- La4N2S3 in #58, at a temperature of 600 K: r2SCAN meta-GGA median velocity of phonons carrying heat along the best-conducting direction 2.0 km/s, median phonon lifetime (heat-carrying modes, κ_max direction) 4.0 ps